When LaYTi2O6 (P-3m1) is calculated with PBE, the maximum local spin moment is 0.149 Bohr magnetons.